First-principles data

## Be2B2O5 [Imm2]
hybrid DFT (HSE06) results
calculated VBM–CBM gap: 7.70 eV

## cesium hexafluoroantimonate (CsSbF6) [R-3]
PBE0 results
calculated VBM–CBM gap: 8.95 eV

## KNaSeO3 [P6_3]
DFT (PBE) results
calculated VBM–CBM gap: 4.68 eV

## PdBr2 [R-3], no spin
r²SCAN+rVV10 results
calculated VBM–CBM gap: 1.14 eV

## BaThS6 [Pm-3]
hybrid DFT (HSE06) results
calculated VBM–CBM gap: 1.69 eV

## strontium hydride chloride (SrHCl) [P4/nmm]
hybrid DFT (HSE06) results
calculated VBM–CBM gap: 5.05 eV

## BaSi3P2Se4 [C2/c]
hybrid DFT (HSE06) results
calculated VBM–CBM gap: 2.54 eV

## Ru3Al2B2 [Cmmm]
DFT (r2SCAN) results
calculated VBM–CBM gap: 0.00 eV

## trigonal rubidium hexafluorogermanate
PBE0 results
calculated VBM–CBM gap: 9.33 eV

## Ra3AsI3 [Pmmm]
hybrid DFT (HSE06) results
calculated VBM–CBM gap: 1.82 eV

## InGaCm2O6 [P2_1/c]
hybrid DFT (HSE06) results
calculated VBM–CBM gap: 4.29 eV

## bismuth oxide fluoride (BiOF) [Pnma]
hybrid DFT (HSE06) results
calculated VBM–CBM gap: 4.60 eV
expt.: BiOF (P4/nmm): band gap 3.4 eV